Computed values

ordered InSb0.75As0.25 (space group P-43m) / HSE06 (remark: doubtful: it includes the strain energy of another functional's geometry) / energy of mixing from InAs and InSb in the F-43m structure: 16.25 meV/atom